Calculated properties

Compound, Space group, System, Method, Remark, Result, experimental value
orthorhombic Hf2ZrTiO8, Imm2, -, GGA-PBEsol, -, lowest optical phonon at the zone centre (negative if imaginary) 50.73 cm⁻¹; mean lattice thermal conductivity at 300 K 5.498 W/(m K); mean lattice thermal conductivity at 300 K with a single isotope of each element 5.513 W/(m K), -
Pb3CdTe4, Pmmm, +1% biaxial strain in the (001) plane, GGA-PBEsol, -, lowest optical phonon at the zone centre (negative if imaginary) -40.27 cm⁻¹, -
rhombohedral MgCd3S2Se2, R3m, (0001) in-plane biaxial strain of +1%, PET-OMat-S (machine-learned potential), -, lowest optical phonon at the zone centre (negative if imaginary) 29.15 cm⁻¹, -
Ag2InGaTe4, I-42m, -, r²SCAN, -, lowest optical phonon at the zone centre (negative if imaginary) 32.58 cm⁻¹, -
cubic LiTiRhGe, F-43m, -, PET-MAD-S 1.6 (machine-learned potential), -, lowest optical phonon at the zone centre (negative if imaginary) 185.2 cm⁻¹, -
orthorhombic Sr4BiAs, Cmcm, -, r²SCAN, -, lowest optical phonon at the zone centre (negative if imaginary) -29.59 cm⁻¹, -
SrHfO3, R-3c, -, GGA-PBEsol, -, lowest optical phonon at the zone centre (negative if imaginary) -41.50 cm⁻¹, -
tetragonal LiH4WNS4, I-4, -, rev-vdW-DF2, -, lowest optical phonon at the zone centre (negative if imaginary) -196.8 cm⁻¹, -
tetragonal K2HgSnSe4, I-42m, (001) in-plane biaxial strain of -1.5%, r²SCAN, -, lowest optical phonon at the zone centre (negative if imaginary) 36.87 cm⁻¹, -
hexagonal TaRu7, P-6m2, -, SevenNet-0 (machine-learned potential), -, lowest optical phonon at the zone centre (negative if imaginary) 21.73 cm⁻¹, -
K2GaInO4, P2/m, -, r2SCAN+D3(BJ)-ATM, -, lowest optical phonon at the zone centre (negative if imaginary) 111.9 cm⁻¹; mean electronic relative permittivity 3.558; long-wavelength refractive index (mean over directions) 1.886, -
monoclinic BClBrI, P21/m, at 2 GPa, r2SCAN+D3(BJ), -, lowest optical phonon at the zone centre (negative if imaginary) 35.63 cm⁻¹, -
rhombohedral CaLaAsSe, R3m, -, r²SCAN, -, lowest optical phonon at the zone centre (negative if imaginary) 104.2 cm⁻¹; mean electronic relative permittivity 8.040; long-wavelength refractive index (mean over directions) 2.836, -
monoclinic Ga4TeSeS2, Cm, "+2% biaxial strain parallel to (100), zero out-of-plane strain", r2SCAN+D3(BJ), -, lowest optical phonon at the zone centre (negative if imaginary) 60.13 cm⁻¹, -
monoclinic Ag2CdGeS3Se, Cm, -, HSE, -, lowest optical phonon at the zone centre (negative if imaginary) 39.17 cm⁻¹, -
IrCu, R-3m, -, HSE, -, lowest optical phonon at the zone centre (negative if imaginary) 117.0 cm⁻¹, -
rhombohedral KSr2O6I, R-3, (11-20) in-plane biaxial strain of +1.5%, r²SCAN, "doubtful: the cells may differ in a second way, such as a distortion that only some of them made, so their differences needn't come from the stated change", lowest optical phonon at the zone centre (negative if imaginary) 72.84 cm⁻¹; mean electronic relative permittivity 3.068, -
monoclinic Sn4SSe2Te, C2/m, -, optB88-vdW, -, lowest optical phonon at the zone centre (negative if imaginary) -69.68 cm⁻¹, -
rhombohedral Na3TeO3F3, R3, at 3 GPa, r²SCAN, -, lowest optical phonon at the zone centre (negative if imaginary) 140.6 cm⁻¹, -
monoclinic Hf2Se3Te, Cm, at 8 GPa, r2SCAN+D3(BJ), -, lowest optical phonon at the zone centre (negative if imaginary) 66.43 cm⁻¹, -
trigonal HfTiBS, P-3m1, -, GGA-PBEsol, -, lowest optical phonon at the zone centre (negative if imaginary) 113.9 cm⁻¹; resistivity from phonons at 300 K (in the basal plane) 21.86 μΩ cm; resistivity from phonons at 300 K (along c) 85.33 μΩ cm; electron-phonon coupling constant λ 0.404; electrons' mean free path at 300 K 4.849 nm, -
rhombohedral Na2PtI6, R-3, uniaxially strained by -3% along [11-20], r2SCAN+D3(BJ), -, lowest optical phonon at the zone centre (negative if imaginary) 33.09 cm⁻¹, -
rhombohedral InPbTe, R-3m, -, LDA, -, lowest optical phonon at the zone centre (negative if imaginary) 22.54 cm⁻¹, -
3R-copper aluminum oxide, -, uniaxially strained by +2% along [0001], GGA-PBEsol, -, lowest optical phonon at the zone centre (negative if imaginary) 153.5 cm⁻¹; mean lattice thermal conductivity at 300 K 58.25 W/(m K); lattice thermal conductivity across the c axis at 300 K 53.85 W/(m K); lattice thermal conductivity along the c axis at 300 K 67.06 W/(m K); mean lattice thermal conductivity at 300 K with a single isotope of each element 58.99 W/(m K), "unstrained CuAlO2 (delafossite, R-3m): thermal conductivity = 3.5 W/(m K) (298 K, bulk material), thermal conductivity = 3.5 W/(m K) (298 K)"
tetragonal NaIn3P2Te2, P-4m2, at the lattice parameters of NaIn3P2Se2, r²SCAN, -, lowest optical phonon at the zone centre (negative if imaginary) -26.73 cm⁻¹, -
orthorhombic InGa2P2Sb, Imm2, uniaxially strained by -0.75% along [010], HSE, -, lowest optical phonon at the zone centre (negative if imaginary) 53.45 cm⁻¹, -
orthorhombic strontium scandate, Ama2, (010) in-plane biaxial strain of +1%, GGA-PBEsol, -, lowest optical phonon at the zone centre (negative if imaginary) -44.03 cm⁻¹; mean electronic relative permittivity 3.504; long-wavelength refractive index (mean over directions) 1.872, -
HgMg3Te4, Amm2, +2% uniaxial strain along [001], GGA-PBEsol, -, lowest optical phonon at the zone centre (negative if imaginary) 22.90 cm⁻¹, -
orthorhombic Ba4P2O, Cmce, -, GGA-PBEsol, -, lowest optical phonon at the zone centre (negative if imaginary) -27.48 cm⁻¹, -
monoclinic AuGeTe4, C2/m, (010) in-plane biaxial strain of -2.4%, r²SCAN, -, lowest optical phonon at the zone centre (negative if imaginary) 26.77 cm⁻¹, -
MgAu5As, P4/mmm, on the lattice of MgPt5As, r²SCAN, -, lowest optical phonon at the zone centre (negative if imaginary) 68.44 cm⁻¹, -
orthorhombic silicon carbide, Imm2, at 5 GPa, GGA-PBEsol, -, lowest optical phonon at the zone centre (negative if imaginary) 235.6 cm⁻¹; mean lattice thermal conductivity at 300 K 223.2 W/(m K); mean lattice thermal conductivity at 300 K with a single isotope of each element 242.7 W/(m K), "SiC (4H, P63mc) at ambient pressure: thermal conductivity = 4.9 W/(cm K) (298 K, high purity)"